## Ag1 In1 O2 [P3m1]
DFT-PBEsol results
formation enthalpy: -0.7 eV/atom